First-principles data

When C4H16N10O6S in #2 is calculated with r²SCAN+rVV10, the number of electrons in occupied 2p states per N atom is 3.7, the centre of gravity of the occupied N 2p states with respect to the top of the valence band is -5.96 eV, the number of electrons in occupied 3p states per S atom is 1.2 and the centre of gravity of the occupied S 3p states with respect to the top of the valence band is -7.38 eV.
When BaAgScTe3 in Cmcm is calculated with r²SCAN+rVV10, the nearest-neighbour Ag–Te distance is 2.75 Å, the nearest-neighbour Sc–Te distance is 3.01 Å and the nearest-neighbour Ba–Te distance is 3.46 Å.
When NdIBr2 in #12 is calculated with r²SCAN+rVV10, the formation energy from the elements is -1.93 eV/atom.
We ran r²SCAN on BaAu2Ge2 in #139 and found that its average Bader volume of Ba is 25.8 Å³, its average Bader volume of Au is 26.0 Å³ and its average Bader volume of Ge is 19.3 Å³.
When Sr3ScSn12 in #123 is calculated with r²SCAN, the compression modulus is 48 GPa.
When CaMgSi2O6 in #15 is calculated with r²SCAN, the energy above the hull (EAH) is 80 meV/atom, the cohesive energy per atom is 6.13 eV/atom and the mass per unit volume is 2.89 g/cm³. In the lab, it shows a density of 3.29 g/cm³ (diopside, specific gravity).
When Ti5TaIn4 in #123 is calculated with r²SCAN, the DOS at the Fermi level is 0.64 per eV per atom.
When ZnFeTi(PO4)3 in #161 is calculated with r²SCAN+U, the shear modulus of elasticity is 57.1 GPa, the Young's modulus is 152 GPa, the Poisson's ratio ν is 0.33, the mass per unit volume is 3.48 g/cm³, the modulus of hydrostatic compression is 145 GPa and the Ranganathan–Ostoja-Starzewski anisotropy index is 0.32.